formula & symmetry & measured & method & remark & heat of formation [eV per atom] \\
\hline
Hf2Zr2CN3 & P-3m1 & - & DFT-PBEsol & - & -1.61 \\
TiW$_2$Pt & Ama2 & - & PET-OMAD-S (machine-learned potential) & - & -0.29 \\
Hf$_8$CN & Fm$\bar{3}$m & - & DFT (r2SCAN) & - & -0.54 \\
CuRh$_2$Pt & I4/mmm & - & hybrid DFT (HSE06) & doubtful: it includes the strain energy of another functional's geometry & -0.02 \\
half-Heusler TiIrAs & - & - & WC & - & -0.83 \\
chalcopyrite AgInSe2 & I-42d & formation enthalpy = -241.8 kJ/mol & r2SCAN+D4 & doubtful: it includes the strain energy of another functional's geometry & -0.52 \\
Cs$_2$SnHgBr$_6$ & R$\bar{3}$ & - & hybrid DFT (HSE06) & - & -1.26 \\
Co$_4$Ga$_3$Ge & P4/mmm & - & DFT (r2SCAN) & - & -0.13 \\
HfTiAl$_2$ & P4/mmm & - & hybrid DFT (HSE06) & - & -0.41 \\
RbTlS$_2$ & P$\bar{6}$m2 & - & PBEsol+D3(BJ) & - & -0.69 \\
Sr3CoO6 & C2/m & - & DFT (r2SCAN) & - & -2.09 \\
Sc$_3$GaC & P6$_3$/mmc & - & DFT (r2SCAN) & - & -0.69 \\